CoAgSn8 (space group #21); DFT (PBE); DOS within ~0.2 eV of EF 0.389 states/eV per atom
Fe2Co3Ag3 (space group P4mm), on the lattice of Fe2Co3Cu3; DFT (PBEsol); DOS within ~0.2 eV of EF 0.691 states/eV per atom; spin polarization P close to the Fermi level -48.85 %; maximum atom-resolved spin moment 2.637 μ_B